Calculated properties

At the optPBE-vdW level, Mn2Ge in P63/mmc (+1.5% equibiaxial strain in (0001)) shows a density of states within about 0.2 eV of the Fermi energy of 0.962 states/eV per atom, a spin polarisation in the vicinity of the Fermi level of -13.96 % and a maximum spin magnetic moment on a single atom of 2.273 μ_B. At the PBEsol level, PtAg3 in Pm-3m shows a density of states within about 0.2 eV of the Fermi energy of 0.298 states/eV per atom, an average Fermi velocity of 8.176 10⁵ m/s, a G_VRH of 43.29 GPa, a Hill Young's modulus EH of 118.7 GPa, a relative total energy (I4/mmm phase taken as zero) of -5.13 meV atom⁻¹ and an isotropic Poisson ratio (VRH) of 0.371.